Computed values

With DD-RSH-CAM, we obtain for substitutional Sb on the Ge site (SbGe) in Ge4 Lu6 O17 (P2/c) (on the 4g position, fractional coordinates 0.28, 0.08, 0.23) an ε(+/-) − Ev of 5.04 eV and an Ec − ε(+/-) of 2.13 eV.
With DD-RSH-CAM, we obtain for a Sb vacancy (VSb) in Al8 As7 Sb1 (F-43m) (remark: further charges may be stable) an ε(3+/+) − Ev of 0.09 eV, an Ec − ε(3+/+) of 1.71 eV, an ε(+/-) − Ev of 1.20 eV and an Ec − ε(+/-) of 0.60 eV.
Calculations on Nb on Ti's site in Tb2Ti2O5S2 (I4/mmm) with r2SCAN with HSE06 band edges (remark: further charges may be stable; 4f levels left out) yield an ε(+/0) − Ev of 1.89 eV and an Ec − ε(+/0) of 0.01 eV.
With r2SCAN with HSE06 band edges, we obtain for substitutional La on the Ba site (LaBa) in Ba2 Li1 N4 Re1 (P2₁/m) (Wyckoff position 2e at (0.76, 0.25, 0.95)) (remark: further charges may be stable) an ε(+/0) − Ev of 2.77 eV.
With hybrid DFT (HSE06), we obtain for Ag on Ta's site in amorphous Ta2O5 (mean over sites) (remark: this method failed its lab check; a learned potential made the glass) an ε(-/3-) − Ev of 2.14 eV, an Ec − ε(-/3-) of 2.74 eV, an ε(2-/4-) − Ev of 2.29 eV, an Ec − ε(2-/4-) of 2.59 eV, an ε(-/4-) − Ev of 2.25 eV and an Ec − ε(-/4-) of 2.63 eV.
With DD-RSH-CAM, we obtain for an interstitial H atom (Hᵢ) in Al2 Ga1 Sb3 (Cc) an ε(+/-) − Ev of 0.54 eV and an Ec − ε(+/-) of 1.10 eV.
Calculations on an interstitial H atom (Hᵢ) in Co1 P1 Se1 (Pbca) with hybrid DFT (HSE06) yield an ε(+/0) − Ev of 1.01 eV and an Ec − ε(+/0) of 0.46 eV.
Calculations on substitutional Si on the Zr site (SiZr) in m-ZrO₂ with r2SCAN with HSE06 band edges (remark: further charges may be stable) yield an ε(4+/2+) − Ev of 0.66 eV and an Ec − ε(4+/2+) of 4.55 eV.
With DFT (r2SCAN), we obtain for an interstitial Al atom (Alᵢ) in amorphous SrTiO₃ (site average) (remark: the same calculation in HSE06 failed its lab check; a learned potential made the glass) an ε(3+/2+) − Ev of 2.84 eV, an ε(2+/+) − Ev of 3.12 eV and an ε(3+/+) − Ev of 2.98 eV.
Calculations on W on the La site (WLa) in La1 O8 Rb1 W2 (C2/m) with r2SCAN with HSE06 band edges yield an ε(0/2-) − Ev of 4.28 eV, an Ec − ε(0/2-) of 0.92 eV, an ε(2-/3-) − Ev of 4.93 eV and an Ec − ε(2-/3-) of 0.27 eV.
Calculations on a Te vacancy (VTe) in O1 Sb2 Te2 (C2/m) (lattice site 4i, frac. coords [0.35, 0, 0.41]) with DD-RSH-CAM (remark: further charges may be stable) yield an ε(2+/+) − Ev of 0.16 eV and an Ec − ε(2+/+) of 0.19 eV.
Calculations on substitutional Si on the vanadium site (Si_V) in Ca2 Cl1 O4 V1 (Pbcm) with DD-RSH-CAM (remark: further charges may be stable) yield an ε(+/0) − Ev of 0.92 eV and an Ec − ε(+/0) of 5.88 eV.